Q: What does GGA-PBEsol give for SnPb4S3Se2 [No. 139]?
A: The wavenumber of the lowest-lying optical phonon at the Brillouin zone centre (negative if imaginary) is -78.17 1/cm.

Q: What does MACE-MPA-0 (machine-learned potential) give for Zr2AgAuIn4 [No. 38]?
A: The wavenumber of the lowest-lying optical phonon at the Brillouin zone centre (negative if imaginary) is 11.90 1/cm.